Calculated properties

GGA-PBE predicts that the strontium lead titanium oxide SrPbTi₂O₆ (space group P4/mmm) (+1.5% biaxial strain in the (001) plane) has a calculated direct band gap of 1.926 eV.